First-principles data

## K5Bi2As2 (C2/m)
r2SCAN+rVV10 results
plasma energy along the a direction: 0.52 eV
Drude plasma frequency for E ∥ b: 1.87 eV
unscreened plasma frequency along c: 0.68 eV
largest plasma energy ħω_p along any direction: 1.87 eV

## BaCd (Cmcm, No. 63)
r2SCAN+rVV10 results
plasma energy along the a direction: 3.23 eV
Drude plasma frequency for E ∥ b: 2.26 eV
unscreened plasma frequency along c: 2.98 eV
largest plasma energy ħω_p along any direction: 3.23 eV